First-principles data

crystal  symmetry  case  method  adsorption energy of F by r2SCAN [eV]
triclinic Cu3O4  No. 2  (11-1)-oriented surface, slab: large  DFT (r2SCAN)  0.93